DFT results

HISS gives interstitial O near the interface of SiO2 on Si(111) (0.4 Å into the Si from interface 2, bonded to 2 Si at charge 0) (remark: one site in one model; shallow levels aren't counted) a stable charge state throughout the Si band gap of 0.00 e.
LC-ωPBE-D3(BJ)/SMD//B3LYP-D4 predicts that the aqueous cleavage of the Si-O bond of Si-OH at a corner of the cage Si4O6, whose other corners bear H (a cluster model of SiO2) by acid hydrolysis with H3O⁺ (3 further explicit waters, etchant at 1 mol/L, associative path) (remark: this method missed its lab check; the change with temperature is unreliable; probably too high, as the hydronium must stay beside the bond) has a base-10 logarithm of the per-bond Eyring rate in s⁻¹ at 80 °C and an etchant concentration of 1 mol L⁻¹ of 0.5 and a base-10 logarithm of the per-bond Eyring rate in s⁻¹ at 160 °C and an etchant concentration of 1 mol L⁻¹ of 1.0.
r²SCAN gives (101)-twinned MnP-type NiSi with Ni replaced by Ru at the twin boundary (0.99 solute atoms per nm²) (remark: not checked against measurements; a lower structure may exist; the solute's site lies off the boundary plane) a lowest segregation energy relative to the same kind of site in bulk NiSi (negative if bound) of 0.12 eV.
optB86b-vdW gives parallel bilayer WSi2N4, AbBcBbA BcCaCcB → AbBcBbA CaAbAaC sliding (under a vertical pressure of 4 GPa, sites lettered from the bottom, anions in capitals) (remark: not checked against measurements) a shear domain wall energy (Frenkel-Kontorova model) of 2.320 eV/nm, a tensile DW energy (FK model) of 3.868 eV/nm and a domain wall width w_tensile (FK model) of 8.35 nm.
RPBE on r2SCAN geometries predicts that vacancy-mediated migration of In in MoP (P-6m2, no. 187) (on Mo's site, paired with a vacancy of Mo) (remark: the same calculation in r2SCAN missed its lab check; a structure wasn't relaxed in its final electronic state; a saddle isn't fully relaxed) has a Q at fixed vacancy concentration of 3.39 eV.
PBE0-D3(BJ)/SMD//B3LYP-D4 gives the aqueous cleavage of the In-P bond of In(OH)2(H2O)-PH2 (a cluster model of InP) by acid hydrolysis with H3O⁺ (1 further explicit water, etchant at 1 mol/L, hydrolysis) (remark: this method missed its lab check; the change with temperature is unreliable; the metal has fewer neighbors than in many solids, so may react far more easily than its film; the metal may hold too few waters; with so few waters the barrier may be far off; ωB97M-V's barriers on metals are below measured ones) a base-10 logarithm of the per-bond Eyring rate in s⁻¹ at 80 °C and an etchant concentration of 1 mol L⁻¹ of -1.1 and a base-10 logarithm of the per-bond Eyring rate in s⁻¹ at 160 °C and an etchant concentration of 1 mol L⁻¹ of 1.0.
r2SCAN on r2SCAN+rVV10 geometries predicts that a surface Zn atom (bonded to 3 S, and to Cl of the adsorbate; 0.3 Å below the adsorbate-free surface's top heavy atom) beside intact adsorbed HfCl4 on bare zinc-blende ZnS(110) (coverage 0.82 per nm²) has a Zn Bader charge (ground state) of 0.97 e and a final-state Bader charge of Zn, including the core-hole charge of 1.47 e.
r2SCAN+rVV10 gives the etch step (*Ge)SiH(OH)2 → *GeH + Si(OH)2(g) (Si(OH)2 leaving) on (111)-oriented germanium in which every top surface atom carries one H atom (1.25 nm² cell) a product Ge-H bond length (new bond) of 1.54 angstrom.
GGA-PBEsol predicts that a large monolayer-high island on the (10-10) surface of Co (P63/mmc, no. 194) (unreconstructed, Wulff shape at 0 K from the step along [-12-10] and the step along [0001]) (remark: the same calculation in r2SCAN+rVV10 missed its lab check) has an island aspect ratio (maximum width/minimum width) of 1.58, a proportion of the island's total edge length in steps running along [-12-10] of 55 % and a proportion of the island's total edge length in steps running along [0001] of 45 %.
HSE06 on r2SCAN geometries predicts that a Zn atom (bonded to 4 O at 1.91 to 1.97 Å) in amorphous In-Ga-Zn oxide (In:Ga:Zn = 2:1:3) (defect-free, quenched sample 4) (remark: such values missed their lab check; a learned potential made the glass) has a C_Q(⁶⁷Zn) of -21.7 MHz.
HSE06 on r2SCAN geometries predicts that an O atom (bonded to 1 Ga and 3 Zn; to 1 Ga and 2 Zn without the defect; 2.63 Å from the defect) at interstitial H (charge -1; as a hydroxyl; nearest metals Zn at 2.2 Å, Zn at 2.3 Å, Ga at 2.4 Å, Ga at 2.5 Å and Zn at 2.6 Å) in amorphous Ga-Zn oxide (Ga:Zn = 1:1) (remark: such values missed their lab check; a learned potential made the glass; metals trap two of the electrons; includes a lasting rearrangement of the glass) has a NQCC C_Q for ¹⁷O of 2.69 MHz.
r²SCAN gives the V(Ge)-O(i) associate in zinc blende SiGe (an ordered alloy, net spin 1 μB at charge -1 and 0 μB at charge -2) (remark: the same atoms are lower as another defect; such values missed their lab check) a spectral width of the emission at T = 0 K (h⁺ capture, initial q = -2) of 0.09 eV.
r²SCAN predicts that an O atom (bonded to 3 In and 1 Ga at 1.86 to 2.28 Å) in amorphous oxide with a metal composition of In:Ga:Zn = 10:1:1 (defect-free, quenched sample 7) (remark: such values missed their lab check; a learned potential made the glass) has a NQCC C_Q for ¹⁷O of -2.30 MHz and an electric field gradient asymmetry parameter of 0.74.
ωB97M-V//ωB97X-D3(BJ) gives the gas-phase dissociative ionization e⁻ + MgH(NEt2) → Mg(NEt2) + H⁺ + 2 e⁻ (remark: not checked against measurements) a thermochemical threshold at 0 K of 16.60 eV.
r²SCAN gives TaAl3 (I4/mmm) (D022 structure, under a constant hydrostatic pressure of 8 GPa, in tension along [001], other stresses relaxed, stress and strain counted from the hydrostatic state) a transverse strain along [100] at 1% tensile strain of -0.2 %, a transverse strain along [100] at 2.5% tensile strain of -0.4 %, a transverse strain along [100] at 5% tensile strain of -0.7 %, a transverse strain along [100] at 7.5% tensile strain of -1.0 %, a transverse strain along [100] at 10% tensile strain of -1.3 % and a transverse strain along [100] at 12.5% tensile strain of -1.5 %.
HSE06 ΔSCF on r2SCAN+rVV10 geometries gives a Si atom (in SiH3; bonded to 3 H, and to O and 2 Cu of the surface) of reacted Si2H6 (split into SiH3 (on Cu and O) and SiH3 (on Cu)) on bare Cu2O(111) (coverage 0.81 per nm²) (remark: not checked against measurements; another termination may be more stable; the surface is metastable, as it has a lower form; includes a rearrangement of the slab; other products may be lower) a ΔEB(Si 2p3/2) relative to Si coordinated by 3 H and one Si in Si2H6 gas of 0.31 eV.
r²SCAN predicts that ZnSe (F-43m) with Al replacing 1.56% of the Zn atoms (3.4×10²⁰ cm⁻³) (periodic array of neutral dopants, at the undoped r2SCAN lattice, no spin-orbit coupling) (remark: not checked against measurements) has an εF − εc for rigid undoped-host bands at matched electron concentration of 0.876 eV and an electronic density of states at EF from the undoped band structure, rigidly filled with the same number of conduction electrons of 8.8e+20 per eV per cm³.
RPBE ΔSCF on r2SCAN+rVV10 geometries gives a C atom (in C5H7CuO2; bonded to O and 2 C, and to W of the surface) of the adsorbed product of the step Cu(acac)2 → Cu(acac)* + acac* on bare W(110) (coverage 0.88 per nm²) (remark: its lab check passed, but had no case like this; the product may have lower forms) a C 1s binding energy (referenced to the Fermi level, calibrated to one measured line) of 284.93 eV.
harmonic transition-state theory on RPBE//rev-vdW-DF2 gives the reaction Ru(acac)2(CO)2* → Ru(CH3C(O)CC(CH3)O)(acac)(CO)2* + H* on Al-terminated RuAl(100) precovered with 1.9 acac per nm² (1.61 nm² cell, acac: acetylacetonate) (remark: an adsorbed state may be short-lived; may be too fast, as any rise to the separated fragments isn't counted) a 200 °C forward rate constant, log10(k/s⁻¹) of 5.8, a 300 °C forward rate constant, log10(k/s⁻¹) of 6.9 and a 400 °C forward rate constant, log10(k/s⁻¹) of 7.8.
PBEsol ΔSCF on HSE06 geometries gives an O atom (bonded to 2 Al at 1.74 to 1.76 Å and 1 Zn at 1.93 Å; bonded to the added Zn; 3.1 Å into the amorphous Al2O3 from the interface) at Zn on Al's site (charge -1; 2.1 Å into the amorphous Al2O3 from the interface) in a stack of amorphous Al2O3 on amorphous InGaZn4O7 (remark: atoms' shifts narrowly missed their lab check; one small model of the interface) an O 1s BE shift vs. the same atom without the defect of -1.05 eV, an initial-state O 1s binding energy shift relative to the same atom in the defect-free structure of -0.83 eV and an O 1s chemical shift due to final-state effects, relative to the same atom in the defect-free system of -0.22 eV.
r2SCAN with half a core hole predicts that an O atom (neighbours Zn at 1.99 Å (which has 4 O), Zn at 2.04 Å (4 O), In at 2.11 Å (4 O), In at 2.23 Å (6 O)) in amorphous oxide with a metal composition of In:Ga:Zn = 2:1:1 (defect-free, quenched sample 8, 1 eV broadening, energy scale calibrated to ZnO's measured peak) (remark: such values missed their lab check; a learned potential made the glass) has an O K-edge absorption threshold (taken at a cross-section of 0.25 Mb) of 532.18 eV, a spectral centroid Ec of the oxygen K-edge absorption in the range 528 to 548 eV of 538.25 eV and an oxygen K-shell absorption peak energy Ep (only peak) of 535.4 eV.
DD-r2SCAN predicts that H(i) in 2H-WS2 (P63/mmc, no. 194) (net spin 1 μB at charge 0 and 0 μB at charge -1) (remark: from an extrapolated curve; such barriers missed their lab check, and real ones can be far lower) has an electron capture barrier Eb (classical, CCD, initial charge state q = 0) of 0.11 eV.
RPBE on rescaled r2SCAN geometries gives B trapped at a vacancy of Co in CoSi2 (Fm-3m) (B next to 8 Si, including the vacancy's formation, B taken from α-rhombohedral B, removed Co referred to the pure element) (remark: not checked against measurements) a heat of solution without zero-point correction of 1.54 eV.
HSE06 on r2SCAN geometries gives an O atom (bonded to 2 Ga and 2 Zn at 1.93 to 2.15 Å) in amorphous oxide with a metal composition of In:Ga:Zn = 1:2:1 (defect-free, quenched sample 7) (remark: such values missed their lab check; a learned potential made the glass) a NQCC C_Q for ¹⁷O of -4.31 MHz.
r²SCAN gives an O atom (bonded to 2 In and 1 Ga; 3.57 Å from the defect) at interstitial H (charge +1; as a hydroxyl; nearest metals Zn at 2.2 Å, In at 2.4 Å, In at 2.6 Å, Ga at 2.6 Å and In at 2.9 Å) in amorphous oxide with a metal composition of In:Ga:Zn = 3:1:1 (remark: such values missed their lab check; a learned potential made the glass) a NQCC C_Q for ¹⁷O of 4.94 MHz and an electric field gradient asymmetry parameter of 0.49.
r2SCAN+rVV10 gives SiH3(NMe2) adsorbed on fluorinated anatase TiO2(001), with 4.7 terminal F per nm² (coverage 0.78 per nm², intact) (remark: the real surface's reconstruction is left out) an E_def(surface) of 1.18 eV, a deformation energy of the adsorbate of 2.37 eV, an adsorbate-slab interaction energy, excluding deformation energies of -4.98 eV and an Ec^nl contribution to E_ads of -0.50 eV.
r2SCAN+rVV10//rev-vdW-DF2 gives the reaction Mo(CH2CHCH2)Cp(CO)2* + O* → Mo(CH2CHCH)Cp(CO)2* + OH* on Mo(110) precovered with 9.1 O per nm² (1.75 nm² cell) (remark: the same calculation in rev-vdW-DF2 missed its lab check on clean surfaces' barriers; the layer rearranges into a higher form than its reference, and a lower one may exist) an activation energy relative to the separately adsorbed reactants of 1.70 eV.
r2SCAN+rVV10 on r2SCAN geometries predicts that an excess Mo atom in non-crystalline Al2SiO5 (charge +2, Fermi level at mid-gap, mean over cells' lowest sites) (remark: not checked against measurements; a learned potential made the glass) has an E_sol (ref. bulk Mo) of 2.34 eV and a solution energy relative to a free Mo atom of -3.65 eV.
GGA-PBEsol gives the band of the Hf-O stretch of OH bonded to Hf (mixed with the bend of OH bonded to Hf; the 2nd highest in wavenumber of 3 such; one mode per cell) at the reacting site before the step Hf-O-H* + AlMe3 → Hf-O-AlMe2* + CH4 (earlier: HfCl4 binds at O-H and loses Cl as HCl, then H2O replaces the grafted group's Cl with OH, releasing HCl (three times)) on hydroxylated (101) face of α-cristobalite SiO2 with 4.9 OH nm⁻² present as single silanols (1.6 nm² cell) (remark: such values missed their lab check in r2SCAN+rVV10; less sure, as it couples to atoms that were held) a harmonic vibrational frequency of 618 cm⁻¹.
HSE06 ΔSCF predicts that an O atom (bonded to 1 H at 0.97 Å, 1 Ga at 1.89 Å and 1 In at 2.22 Å; bonded to the added H; 6.3 Å into the amorphous InGaZnO4 from the interface) at C on O's site with added H (charge +7; 4.5 Å into the amorphous InGaZnO4 from the interface) in a stack of amorphous SiO2 film on amorphous InGaZnO4 (remark: atoms' shifts narrowly missed their lab check; one small model of the interface; includes a wider rearrangement of the stack; an unsure alignment; atoms move off their sites) has an O 1s BE shift (reference: mean peak position inside the amorphous InGaZnO4, defect absent) of 2.08 eV.
LC-ωPBE-D3(BJ)/SMD//B3LYP-D4 with no outer waters and a literature proton hydration energy gives the aqueous equilibrium [Y(H2PO4)(H2O)7]²⁺ + H2O ⇌ [Y(HPO4)(H2O)8]⁺ + H⁺ (ligand, in any protonation state: phosphate) (remark: the same calculation in ωB97M-V/SMD missed its lab check; the method's mean absolute error on like measurements is 4.1 log units) a negative base-10 logarithm of the acid dissociation constant at 25 °C of 7.8.
harmonic transition-state theory on r2SCAN+rVV10//rev-vdW-DF2 gives the splitting of surface-bound CH3CH2OH into surface-bound CH3CH2O and one hydrogen adatom on rhodium (111) precovered with methylcyclopentadienyl at an areal density of 1.9 nm⁻² (1.57 nm² cell) (remark: the same calculation in rev-vdW-DF2 missed its lab check on clean surfaces' barriers; the slab's lower magnetic state isn't used) a 200 °C forward rate constant, log10(k/s⁻¹) of 7.5, a 300 °C forward rate constant, log10(k/s⁻¹) of 8.4, a 400 °C forward rate constant, log10(k/s⁻¹) of 9.0 and a 300 °C reverse rate constant per site at unit coverages, log10(k/s⁻¹) of 5.7.